{"formula": "Fr2PaCl6", "sg": "P-3m1, #164", "xc": "r2SCAN+rVV10 shifted to the HSE06 gap", "refractive index perpendicular to the c axis at 589 nm": 1.73, "refractive index along the c axis at 589 nm": 1.71}
{"formula": "MnAlSi", "sg": "I4mm, #107", "xc": "r2SCAN shifted to the HSE06 gap", "refractive index perpendicular to the c axis at 589 nm": 4.27, "refractive index along the c axis at 589 nm": 4.35}
{"formula": "CuAlF6", "sg": "R-3", "xc": "r2SCAN shifted to the HSE06 gap", "refractive index perpendicular to the c axis at 589 nm": 1.70, "refractive index along the c axis at 589 nm": 1.72}
{"formula": "Ca2CrNbO6", "sg": "I4/m, #87", "xc": "r2SCAN+U shifted to the HSE06 gap", "refractive index perpendicular to the c axis at 589 nm": 2.21, "refractive index along the c axis at 589 nm": 2.24}
{"formula": "CaIrF6", "sg": "R-3, #148", "xc": "r2SCAN shifted to the HSE06 gap", "refractive index perpendicular to the c axis at 589 nm": 1.66, "refractive index along the c axis at 589 nm": 1.81}
{"formula": "Zn3(AsO4)2", "sg": "P2_1/c, #14", "xc": "r2SCAN shifted to the HSE06 gap", "refractive index at 589 nm at 43° to the c axis": 1.74, "b-axis refractive index at 589 nm": 1.76, "n(589 nm) at 13° from the a axis": 1.78}
{"formula": "ZrSnSe4", "sg": "Cmc21", "xc": "r2SCAN+rVV10 shifted to the HSE06 gap", "refractive index at 589 nm for light polarized along a": 3.73, "b-axis refractive index at 589 nm": 3.12, "refractive index along the c axis at 589 nm": 3.75}
{"formula": "CaBePH", "sg": "P3m1, #156", "xc": "r2SCAN shifted to the HSE06 gap", "refractive index perpendicular to the c axis at 589 nm": 2.97, "refractive index along the c axis at 589 nm": 2.89}
{"formula": "WMo3Te6Se2", "sg": "P-6m2, #187", "xc": "r2SCAN+rVV10 shifted to the HSE06 gap", "refractive index perpendicular to the c axis at 589 nm": 5.03, "refractive index along the c axis at 589 nm": 3.93}
{"formula": "CsRuIO6", "sg": "P312, #149", "xc": "r2SCAN shifted to the HSE06 gap", "refractive index perpendicular to the c axis at 589 nm": 3.10, "refractive index along the c axis at 589 nm": 1.88}
{"formula": "C10H4ClNO2S2", "sg": "Pnma", "xc": "r2SCAN+rVV10 shifted to the HSE06 gap", "refractive index at 589 nm for light polarized along a": 2.84, "b-axis refractive index at 589 nm": 2.53, "refractive index along the c axis at 589 nm": 2.82}
{"formula": "Rb2SbBr5", "sg": "I4mm", "xc": "r2SCAN+rVV10 shifted to the HSE06 gap", "refractive index perpendicular to the c axis at 589 nm": 2.09, "refractive index along the c axis at 589 nm": 1.87}
{"formula": "Ca2MoN3", "sg": "P-1, #2", "xc": "r2SCAN shifted to the HSE06 gap", "n(589 nm) at 23° from the a axis": 2.74, "index of refraction at 589 nm along a principal axis tilted 51° from b": 2.82, "refractive index at 589 nm for light polarized nearly perpendicular to the ab plane": 3.04}
{"formula": "Na4BiPu3S8", "sg": "R-3m, #166", "xc": "r2SCAN shifted to the HSE06 gap", "refractive index perpendicular to the c axis at 589 nm": 2.57, "refractive index along the c axis at 589 nm": 2.24}
{"formula": "Sr2GaAlSe5", "sg": "Cmc2_1, #36", "xc": "r2SCAN+rVV10 shifted to the HSE06 gap", "refractive index at 589 nm for light polarized along a": 2.70, "b-axis refractive index at 589 nm": 2.57, "refractive index along the c axis at 589 nm": 2.74}
{"formula": "Sr2UO2N2", "sg": "I4/mmm, #139", "xc": "r2SCAN shifted to the HSE06 gap + SOC", "refractive index perpendicular to the c axis at 589 nm": 2.82, "refractive index along the c axis at 589 nm": 2.21}